Computed values

amorphous indium gallium zinc oxide with an atomic ratio of In:Ga:Zn = 3:1:2, O atom (bonded to 3 In and 1 Ga; 3.94 Å from the defect) at an O vacancy (charge +2; the missing O was bonded to 3 In and 1 Zn; nearest metals Zn at 1.9 Å, In at 1.9 Å, In at 2.6 Å, In at 2.9 Å and In at 3.0 Å) / DFT (r2SCAN) (remark: such values missed their lab check; a learned potential made the glass; the sign means little, as η is near 1) / quadrupole coupling C_Q of ¹⁷O: 2.36 MHz / field-gradient asymmetry η: 0.93